Simulation summary

Calculations on a freestanding 1.19 nm thick membrane with (101) surface orientation, made of tetragonal molybdenum disilicide (MoSi2) (I4/mmm, no. 139) (12 atomic planes, Si termination top and bottom, bulk-truncated d12(Si–Mo) = 0.99 Å, 300 K, I ∥ [010]) with r²SCAN (remark: not checked against measurements) yield a ballistic conductance divided by width (Gb/W) of 7.47 G₀/nm, a ballistic Landauer conductance per cross-sectional area G/A of 0.488 ×10¹⁵ S/m², a bulk-normalized ballistic conductance per area of 4.51 and a (σ/τ)/(σ/τ)_bulk at equal constant τ of 2.86.

Calculations on HfO2 in the tetragonal P42/nmc phase with 6.25% yttrium and 6.25% niobium substitution on the cation sublattice (0 GPa, Hf28Y2Nb2O64 quasirandom supercell, single configuration) with r2SCAN+rVV10 yield a CN_eff(O) of 3.2 and an average bond length lav of O of 2.128 Å.

Calculations on a Ga atom (with a share of the trapped electrons; neighbours O at 1.90, 1.92 and 1.95 Å; nearest metal Ga at 2.40 Å; 1.79 Å from the defect) at an O vacancy holding one H (charge -1; as H on metal; the missing O was bonded to 3 Ga; nearest metals Ga at 1.6 Å, Ga at 1.8 Å, Ga at 2.1 Å, Ga at 3.4 Å and Ga at 3.6 Å) in amorphous In-Ga-Zn oxide (In:Ga:Zn = 1:3:2) with r²SCAN (remark: not checked against measurements; a learned potential made the glass; metals trap two of the electrons, and in HSE06 such forms are almost never as stable as charge +1; without the cell's charged background, about 0.2 eV higher per unit of positive charge; with the core hole its sign may differ) yield an initial-state contribution to the Ga 1s binding energy shift from the average over Ga atoms in the defect-free film of -0.19 eV and an initial-state contribution to the Ga 1s binding energy shift, referenced to the same atom with no defect present of -0.60 eV.

Calculations on the Σ11 (441)/(-2-25)[1-10] asymmetric tilt grain boundary in fcc Ir with GGA-PBEsol (remark: the same calculation in r2SCAN missed its lab check) yield a GBE (grain boundary energy) of 1.563 J m⁻².

Calculations on pseudomorphic Hf on monolayer WSe2 (1 monolayer) with r2SCAN+rVV10 yield a work function Φ of 4.25 eV, a nearest-neighbour distance between first-layer atoms and substrate Se atoms of 2.64 Å, a Bader partial charge per atom in the first layer of 0.68 e, a magnitude of the Hirshfeld spin moment per top-layer atom of 0.64 μ_B and a top-layer d-band centroid relative to the Fermi energy of 1.32 eV.

With r²SCAN, we obtain for the point defect Ga_Zn in zinc oxide (ZnO) (charge +1, atom: O with 1 Ga at 1.87 Å and 3 Zn at 2.03 to 2.04 Å, 1.9 Å from the defect) a ground-state partial charge on oxygen from Bader analysis of -1.29 e and a change in O Bader charge relative to the perfect crystal of -0.02 e.

With ωB97M-V//ωB97X-D3(BJ), we obtain for the gas-phase dissociation SeHEt⁻ (in loosely held pieces) → SeH⁻ + C2H5 (remark: not checked against measurements; the ion is at best metastable) a dissociation energy at 0 K of 0.16 eV.

With HSE, we obtain for the point defect Sb_Si in beta-silicon nitride (relaxed off-site Sb, interstitial–vacancy-like configuration, defect charge -1) (remark: its small supercell probably lowers the symmetry) an on-site force constant of Sb along the softest direction of 17.0 eV/Å², an intermediate principal value of the onsite force-constant tensor Φii of the antimony atom of 20.8 eV/Å² and an on-site IFC of Sb (stiffest axis) of 32.0 eV/Å².

Calculations on L12 TiIr3 (Pm-3m, no. 221) (monocrystalline, zero surface specularity, mean over crystallographic orientations) with r2SCAN+SOC + a Boltzmann size-effect model (remark: not checked against measurements; its bulk resistivity comes from a calculation that missed its lab check) yield an electrical resistivity as a 5 nm thin film at 295 K of 22.8 uOhm cm, an electrical resistivity as a 10 nm thin film at 295 K of 18.5 uOhm cm, an electrical resistivity as a 20 nm thin film at 295 K of 16.3 uOhm cm and an electrical resistivity as a 50 nm thin film at 295 K of 14.9 uOhm cm.

Calculations on the aqueous cleavage of the Si-O bond of Si(OH)3-OAl(OH)3⁻ (a cluster model of a silicate of Al) by F⁻ (3 additional explicit water molecules, 1 M etchant, associative mechanism) with B3LYP-D4/C-PCM (remark: this method missed its lab check; continuum solvation is poor at so high a charge; the metal has fewer neighbors than in many solids, so may react far more easily than its film; the metal may hold too few waters; forms with a further bridge, which can be much lower, were left out) yield a free energy difference at 25 °C between the two points that fix the ωB97M-V barrier (upper minus lower) of 104.1 kJ mol⁻¹.

With B2GP-PLYP-D3(BJ)//ωB97X-D3(BJ), we obtain for the gas-phase ion-pair formation e⁻ + SiCl2(C2H4) → SiCl(C2H4)⁺ (rearranged) + Cl⁻ + e⁻ (remark: not checked against measurements) an Eth (thermochemical, 0 K) of 8.13 eV.

Calculations on the gas-phase dissociation TaCl4(O2CH) → TaCl4 + O2CH with B2GP-PLYP-D3(BJ)//ωB97X-D3(BJ) (remark: not checked against measurements) yield a ΔE_diss(0 K) of 4.52 eV.

Calculations on the point defect V_O in monoclinic gallium(III) oxide (O site in a shell of 3 Ga, mean radius 1.87 Å, charge states +1 and 0 with net moments of 1 μB and 0 μB respectively, the +1 state being metastable) with HISS (remark: one charge is never the lowest (negative U); such values missed their lab check) yield a Franck–Condon shift dFC in charge state +1, from the geometry of charge state 0 of 1.43 eV, a Huang–Rhys factor on the q = +1 potential energy surface, starting from the q = 0 structure of 48, an effective vibrational energy ħΩ of the charge +1 state along the +1/0 configuration coordinate of 26 meV, a Franck–Condon shift dFC in charge state 0, from the geometry of charge state +1 of 1.57 eV, a Huang–Rhys factor on the q = 0 potential energy surface, starting from the q = +1 structure of 44 and an effective vibrational energy ħΩ of the charge 0 state along the +1/0 configuration coordinate of 32 meV.

Calculations on a Zn atom (bonded to 5 O at 1.91 to 2.27 Å) in amorphous InGaZnO4 quenched at 3 K/ps (no defects, quench #8) with r²SCAN (remark: such values missed their lab check; a learned potential made the glass) yield a C_Q(⁶⁷Zn) of 16.7 MHz and an electric field gradient asymmetry parameter of 0.42.

With ωB97M-V/C-PCM//B3LYP-D4, we obtain for the aqueous cleavage of the Si-N bond of SiF2-NH in the ring SiF2NH(SiH2NH)2 (a cluster model of silicon nitride) by F⁻ (3 additional explicit water molecules, 1 M etchant, associative mechanism) (remark: this method missed its lab check) a relative Gibbs energy of intermediate 3 (adduct, 25 °C, separated reactants = 0) of -4.0 kJ mol⁻¹, a free energy of the Si–N bond-breaking transition state TS4 relative to the isolated reactants at 25 °C of -1.4 kJ mol⁻¹ and a relative free energy of the product complex (PC) at 25 °C, with the sum of the isolated reactants set to zero of -47.4 kJ mol⁻¹.

Calculations on Ni substituting for Al at the asymmetric 35.4° grain boundary (1 -4 1)/(-11 -4 5) (Σ27) in CsCl-type NiAl (lowest arrangement found, 1.92 antisite atoms per nm²) with LAK + Landauer transport (remark: the same calculation in r2SCAN missed its lab check on pure metals' clean boundaries; includes any change in the boundary's own structure) yield an increase in resistance-area product over the clean boundary of 0.107 fΩ m².